[r2SCAN meta-GGA] PtAlSi [F-43m]: real part of the dielectric function at 633 nm = -5.8, imaginary relative permittivity (2nk) at 633 nm = 2.3
[r2SCAN meta-GGA] LaPt3Sn [I4mm]: real part of the dielectric function at 633 nm = -0.37, imaginary relative permittivity (2nk) at 633 nm = 22
[r2SCAN meta-GGA] Ca2CoPdN [P4/mmm]: real part of the dielectric function at 633 nm = -1.4, imaginary relative permittivity (2nk) at 633 nm = 15
[r²SCAN+rVV10] Mg4In3Bi4 [Immm]: real part of the dielectric function at 633 nm = 0.43, imaginary relative permittivity (2nk) at 633 nm = 30
[r2SCAN meta-GGA] V2Al5Ge5 [Cmcm]: real part of the dielectric function at 633 nm = 15, imaginary relative permittivity (2nk) at 633 nm = 27
[r2SCAN meta-GGA] YPdBC [P4/nmm]: real part of the dielectric function at 633 nm = 7.7, imaginary relative permittivity (2nk) at 633 nm = 14
[r2SCAN meta-GGA] Pd6AuGe [P4/mmm]: real part of the dielectric function at 633 nm = -7.0, imaginary relative permittivity (2nk) at 633 nm = 19
[r2SCAN meta-GGA] Ca2PtAu [P2_1/m]: real part of the dielectric function at 633 nm = 4.8, imaginary relative permittivity (2nk) at 633 nm = 15
[r2SCAN meta-GGA] Y4SiAsS2 [P2/m]: real part of the dielectric function at 633 nm = 5.5, imaginary relative permittivity (2nk) at 633 nm = 8.0
[r2SCAN meta-GGA] Cu2Au5In [I4/mmm]: real part of the dielectric function at 633 nm = -12, imaginary relative permittivity (2nk) at 633 nm = 6.7
[r²SCAN+rVV10] Ba2Pd6BiTe [C2/m]: real part of the dielectric function at 633 nm = 1.4, imaginary relative permittivity (2nk) at 633 nm = 15
[r2SCAN meta-GGA] Ca2TiRh5B2 [P4/mbm]: real part of the dielectric function at 633 nm = 6.2, imaginary relative permittivity (2nk) at 633 nm = 16
[r2SCAN meta-GGA] LaNiBN [P4/nmm]: real part of the dielectric function at 633 nm = 5.1, imaginary relative permittivity (2nk) at 633 nm = 7.5
[r2SCAN meta-GGA] BaZn2GaSi [I4mm]: real part of the dielectric function at 633 nm = 6.4, imaginary relative permittivity (2nk) at 633 nm = 17
[r2SCAN meta-GGA] Sr2Pt2ZnAl [Ibam]: real part of the dielectric function at 633 nm = -3.7, imaginary relative permittivity (2nk) at 633 nm = 17
[r2SCAN meta-GGA] In5Sn2 [C2/m]: real part of the dielectric function at 633 nm = -37, imaginary relative permittivity (2nk) at 633 nm = 27